- clean Si(001)-2×1, with its top layer of Sb, neutral Ge atom on Si's site, 2.36 nm² cell: ωB97M-V//r²SCAN+rVV10 (remark: r2SCAN+rVV10 missed its lab check) second-layer (first subsurface layer) segregation energy, referenced to the ninth layer, negative if favourable -0.02 eV, segregation energy from the ninth to the third atomic layer (between the dimer rows), negative if favourable -0.03 eV, layer-9-to-layer-4 segregation energy, inter-row position, negative values favour segregation -0.04 eV, E(layer 4, under a dimer row) − E(layer 9) 0.03 eV, segregation energy to the 6th atomic layer from the 9th (negative = energetically favored) 0.00 eV
- clean Si(001)-(2×1) surface with As as the topmost atomic layer, neutral Ge atom on Si's site, 2.36 nm² cell: r²SCAN+rVV10 (remark: this method missed its lab check) second-layer (first subsurface layer) segregation energy, referenced to the ninth layer, negative if favourable -0.01 eV, segregation energy from the ninth to the third atomic layer (between the dimer rows), negative if favourable -0.05 eV, energy change on moving the atom from the ninth to the third layer, beneath a dimer row 0.06 eV, layer-9-to-layer-4 segregation energy, inter-row position, negative values favour segregation -0.05 eV, E(layer 4, under a dimer row) − E(layer 9) 0.04 eV, segregation energy to the 6th atomic layer from the 9th (negative = energetically favored) 0.00 eV